Computed values

r2SCAN+rVV10 gives Cs2NbI2Cl4 [I4/mmm] a volume per atom of 34.3 Å³/atom.